When an Al atom (in C4H10AlO; bonded to O and C, and to 3 O of the surface) of the adsorbed product of the step O-H* + AlMe2(OiPr) → O-AlMe(OiPr)* + CH4 on chlorinated α-Al2O3(0001), with 5.1 terminal Cl and 5.1 bridging OH per nm² (areal coverage of 0.73 per square nanometer) is calculated with HSE06 ΔSCF on r²SCAN+rVV10 geometries (remark: not checked against measurements; the product may have lower forms), the ΔBE(Al 2p3/2) vs. Al bonded to O and 2 C in AlMe2(OiPr) gas is 1.76 eV.
We ran HSE06 ΔSCF on r²SCAN+rVV10 geometries on a surface Al atom (bonded to 3 N, and to C and Zn of the adsorbate; 1.7 Å below the adsorbate-free surface's top heavy atom; one of 2 alike) beside intact adsorbed ZnEt2 on AlN(0001), with three F for every four top Al atoms (coverage 1.00 per nm²) (remark: its lab check passed, but had no case like this; the slab has an unscreened polarization field; the slab's own field lowers the top's lines by roughly 0.55 eV against the substrate's; at best metastable, as a reacted form is lower; a bond of the surface opens) and found that its binding energy offset of the aluminum 2p3/2 photoemission peak from the substrate's own peak is 0.15 eV.